Calculated properties

cubic Al$_{3}$InP$_{4}$ (No. 215), $\mathrm{Sb_{P}}$ center, chemically ordered alloy | r2SCAN | Bader charge of the Sb atom (defect charge +1) -1.33 e | Bader charge of the Sb atom (defect charge 0) -1.58 e